crystal, symmetry, system, method, remark, result
adsorbed Mo4 cluster on an α-cristobalite SiO2(101) slab with areal densities of 2.4 nm⁻² for OSi(CH3)3 and 2.4 nm⁻² for OH, -, "most favorable adsorption geometry found, cluster unreacted with the surface", HSE06+D3(BJ)//r2SCAN+rVV10, the same calculation in r2SCAN+rVV10 missed its lab check; may include a change of the surface itself; an atom lies within the surface; rests on an intact structure that is metastable against reacting with the surface, "average energy per atom needed to remove all atoms of the cluster from the surface to vacuum as free atoms 2.30 eV; fragmentation energy, N → 2 + 2 atoms, both fragments adsorbed 2.14 eV"
amorphous Ga2O3, -, "Ga atom (bonded to 4 O; 3.01 Å from the defect) at interstitial H (charge +1; as a hydroxyl; nearest metals Ga at 2.5 Å, Ga at 2.6 Å, Ga at 2.9 Å, Ga at 3.0 Å and Ga at 3.3 Å)", LAK on r2SCAN geometries, such values missed their lab check; a learned potential made the glass, C_Q(⁷¹Ga) 11.0 MHz
"C dangling bond (backed by three C, a C on a Si site of the top layer) with N in place of the C near the interface of SiO2 on the polar faces of 4H-SiC (model 4)", -, "d = 1.1 Å into 4H-SiC, interface 1: SiO2/Si-face 4H-SiC(0001)", HSE06, one site in one model, "net spin magnetic moment in charge state 0 0.00 μB; d_min of the N atom (bond to C, q = 0) 1.565 Å; partial charge of the nitrogen atom from intrinsic atomic orbitals, charge state 0 -0.25 e"
rhombohedral ZnInGaO4 (indium gallium zinc oxide), R3m, Ir_In, r2SCAN with HSE06 band edges, the carriers may be the host's own; a charge may not be stable, q_max (stable charge states) 3 e
"indium zinc oxide (amorphous, 1 In per 3 Zn)", -, "In atom (bonded to 5 O and 1 H; to 6 O without the defect; 1.84 Å from the defect) at an O vacancy holding two H (charge 0; as two H on metals; the missing O was bonded to 2 In and 2 Zn; nearest metals Zn at 1.9 Å, Zn at 2.3 Å, In at 2.4 Å, In at 2.6 Å and Zn at 2.7 Å)", LAK on r2SCAN geometries, "such values missed their lab check, which had only other elements; a learned potential made the glass; includes a lasting rearrangement of the glass", QCC C_Q for In-115 128 MHz
"indium gallium oxide (amorphous, 2 In per 1 Ga)", -, "O atom (bonded to 2 In and 2 Ga; 3.17 Å from the defect) at an O vacancy holding two H (charge +2; as one H on metal and a hydroxyl; the missing O was bonded to 4 In; nearest metals In at 2.1 Å, In at 2.2 Å, In at 2.3 Å, In at 2.6 Å and In at 3.6 Å)", LAK on r2SCAN geometries, such values missed their lab check; a learned potential made the glass, ¹⁷O NMR quadrupolar coupling parameter C_Q -1.91 MHz
gaseous GeHBr⁺, -, "doublet, cation of: bromogermylene", ωB97X-D3(BJ), -, Ge–H distance 1.566 Å; Ge–Br distance 2.192 Å; Br–Ge–H interatomic angle 116 degrees
an extra Al atom in amorphous SiO2, -, mean over cells' lowest sites, DD-PBE0 on r2SCAN geometries, not checked against measurements; a learned potential made the glass, trap level Et − Ev (+1/+3) 4.33 eV; trap level Et − Ev (0/+1) 6.85 eV
decomposition of chemisorbed or physisorbed AlClI to surface-bound AlI and Cl on Al/Rh-terminated RhAl(110), -, -, RPBE//rev-vdW-DF2, this method puts whole depositions too far uphill; a pose with a barely broken bond is lower, "reaction energy E_rxn, non-interacting separate adsorbates 0.17 eV"
cubic Nb (niobium), Im-3m, "free-standing [110] nanowire (d = 0.63 nm), periodic cell containing 8 atoms", r2SCAN, -, broken-bond fraction of the ideal bulk-truncated structure (bulk bonds ≤ 3.45 Å) 46 %; fraction of undercoordinated atoms in the ideal bulk-cut structure 100 %
amorphous In2O3, -, "In atom (neighbours O at 2.13, 2.15, 2.16 and 2.17 Å; H at 1.89 Å; nearest metal In at 3.25 Å; 1.89 Å from the defect) at an O vacancy holding two H (charge 0; as two H on metals; the missing O was bonded to 4 In; nearest metals In at 2.1 Å, In at 2.4 Å, In at 2.7 Å, In at 2.8 Å and In at 3.5 Å)", LAK on r2SCAN geometries, "such values missed their lab check, which had only other elements; a learned potential made the glass; includes a lasting rearrangement of the glass", QCC C_Q for In-115 229 MHz; quadrupolar asymmetry parameter ηQ 0.35
w-GaN:In with In at 16.7% of cation sites, -, "(0001) film, equibiaxial strain +1%, one SQS realization (Ga40In8N48), single polarization domain", r2SCAN, the same calculation in r2SCAN+rVV10 missed its lab check, "d33,eff of a clamped film along the film normal 2.82 pm/V"
Sc(CH3C(O)CHC(CH2)O)(acac)2 adsorbed on Sc/Si-terminated ScSi(010) (axes c < a < b), -, acac: acetylacetonate, rev-vdW-DF2, this method missed its lab check; the program warned about an electronic state, "formation energy ΔEf with respect to solid scandium and gaseous CH4, H2O and H2 4.70 eV"
"stepped Si(001)-(2×1) with nonrebonded SB steps, H-terminated except at the reaction site", -, "reaction SiH3CH3(g) → SiH3* + CH3* (dissociative adsorption) at two neighbouring atoms of a step's edge (bare Si and bare Si), slab model with a 4.73 nm² lateral cell", HSE06-D3(BJ)//r2SCAN+rVV10, not checked against measurements, "energy of adsorption before reaction, with negative values for bound states -0.41 eV; ΔE_rxn from the separated reactants to the product -2.44 eV"
bare Mo(110) slab, -, "surface Mo atom (bonded to 10 Mo, and to C and Si of the adsorbate; 0.2 Å above the adsorbate-free surface's top heavy atom) beside reacted SiMe2(NMe2)2 (split into C5H15N2Si (on Mo) and CH3 (on Mo)), 0.89 nm⁻² coverage", r2SCAN ΔSCF on r2SCAN+rVV10 geometries, "its lab check passed, but had no case like this; other products may be lower", "Mo 3d5/2 BE (vs. EF, one-point calibration to experiment) 227.77 eV; EB(Mo 3d5/2) − EB(substrate Mo 3d5/2) -0.12 eV; initial-state part of BE(Mo 3d5/2) − BE(substrate Mo 3d5/2) -0.08 eV; final-state (screening) contribution to the Mo 3d5/2 binding energy shift from the substrate line -0.04 eV"
w-ZnO:Mg with Mg at 25% of cation sites, -, "relaxed lattice parameters and positions (zero stress), one Zn36Mg12O48 SQS, no configurational averaging", r2SCAN+rVV10, -, average QTAIM atomic charge of Zn 1.28 e; average QTAIM atomic charge of Mg 1.73 e; average QTAIM atomic charge of O -1.39 e